First-principles data

Calculations on an ordered monolayer of the silanetriol C10H7F17O3Si (O-H* + R-Si(OH)3 → O-Si(OH)2R* + H2O, R = 1H,1H,2H,2H-perfluorodecyl) on α-quartz SiO2(10-10) with 7.6 vicinal silanols per nm² (2.55 × 10¹⁴ molecules/cm², 2 per cell) with r2SCAN+rVV10 on rev-vdW-DF2 geometries (remark: not checked against measurements; the silanes aren't cross-linked) yield a reaction energy per molecule (from the uncoated surface and the gas, negative if favourable) of -1.29 eV.

Calculations on an ordered monolayer of the amine C12H27N (R-NH2 → RNH2*, R = dodecyl) on bare (001)-oriented monoclinic ZrO2 surface (2.48 × 10¹⁴ molecules/cm², 2 per cell) with BEEF-vdW on rev-vdW-DF2 geometries (remark: not checked against measurements; the surface may rebuild to a lower form; includes a rearrangement of the surface) yield a reaction energy per molecule (from the uncoated surface and the gas, negative if favourable) of -1.87 eV.

With BEEF-vdW on rev-vdW-DF2 geometries, we obtain for an ordered monolayer of the sulfonic acid C8H18O3S (R-SO3H → RSO3* + ½ H2, R = octyl) on (111) face of bare silver (3.97 × 10¹⁴ molecules/cm², 2 per cell) (remark: not checked against measurements) a reaction energy per molecule (from the uncoated surface and the gas, negative if favourable) of -1.09 eV and a work function of the uncoated surface of 4.67 eV.

With rev-vdW-DF2, we obtain for an ordered monolayer of the phosphonic acid C12H27O3P (R-PO(OH)2 → RPO3H* + ½ H2, R = dodecyl) on unfunctionalized TiC(100) (3.57 × 10¹⁴ molecules/cm², 1 per cell) (remark: not checked against measurements) a reaction energy per molecule (from the uncoated surface and the gas, negative if favourable) of -2.73 eV, a reaction energy per area (from the uncoated surface and the gas, negative if favourable) of -9.8 eV/nm² and a work function of the uncoated surface of 4.72 eV.

Calculations on an ordered monolayer of the thiol C11H24OS (R-SH → RS* + ½ H2, R = 11-hydroxyundecyl) on (111) face of bare gold (4.58 × 10¹⁴ molecules/cm², 1 per cell) with rev-vdW-DF2 (remark: not checked against measurements; without the metal adatoms that real thiolates bind; without the herringbone reconstruction) yield a reaction energy per molecule (from the uncoated surface and the gas, negative if favourable) of -1.51 eV and a reaction energy per area (from the uncoated surface and the gas, negative if favourable) of -6.9 eV/nm².

Calculations on an ordered monolayer of the alkyne C20H38 (Si-H* + R-C≡CH → Si-CH=CHR*, R = octadecyl) on (110)-oriented silicon passivated with one hydrogen atom on each topmost atom (4.79 × 10¹⁴ molecules/cm², 2 per cell) with r2SCAN+rVV10 on rev-vdW-DF2 geometries (remark: not checked against measurements) yield a reaction energy per molecule (from the uncoated surface and the gas, negative if favourable) of -3.56 eV.

With optB88-vdW on rev-vdW-DF2 geometries, we obtain for an ordered monolayer of the amine C6H7N (R-NH2 → RNH2*, R = phenyl) on (100) face of bare copper (3.94 × 10¹⁴ molecules/cm², 2 per cell) (remark: not checked against measurements; not every molecule is bonded to the surface) a reaction energy per molecule (from the uncoated surface and the gas, negative if favourable) of -1.08 eV.

With BEEF-vdW on rev-vdW-DF2 geometries, we obtain for an ordered monolayer of the phosphonic acid C7H9O3P (R-PO(OH)2 → RPO3H* + H*, R = benzyl, H* on a surface anion) on pristine α-Al2O3(0001) (5.11 × 10¹⁴ molecules/cm², 2 per cell) (remark: not checked against measurements; protons moved, so the layer isn't quite the equation's product; the molecules pull a cation off the surface, and may etch it) a reaction energy per molecule (from the uncoated surface and the gas, negative if favourable) of -2.56 eV.